Calculated properties

crystal, symmetry, system, theory, remark, magnetization M [μ_B/atom], experiment
CsCl-type RhFe, -, -, r2SCAN meta-GGA, -, 2.2, "saturation moment per atom = 1.85 μB (CsCl-type, polycrystal, 52.0 at.% Rh; high-temperature ferromagnetic phase, extrapolated to 0 K, magnetization)"
Cr₂Se₂ClI, Pmm2, under biaxial strain of +1% in the (001) plane, r2SCAN+SOC, -, 1.0, -
PtFeCo6, Cmmm, -, optPBE-vdW, -, 1.6, -
CrBrI2, Amm2, -, DFT-LDA, not the ground state, 0.8, -
Rh₂Y₅O₁₂, C2/m, external pressure of 8 GPa, DFT (PBEsol), doubtful: the smearing may have much effect on the result, 0.1, -
IrMn₃, Pm3̄m, -, DFT-LDA, -, 0.0, -
MnAgKCl₆, P312, -, HSE06 hybrid DFT, -, 0.3, -
Mn₈Te₃Se₅, Cm, -, DFT-LDA, not the ground state, 1.4, -